DFT results

When O impurity at the hcp Ru (11-21)[1-100] symmetric tilt GB (boundary loaded with 1.19 solute atoms per nm²) is calculated with r²SCAN (remark: this method missed its lab check), the min. E_seg, E(most stable segregation site) − E(most stable site in bulk Ru) is -0.60 eV.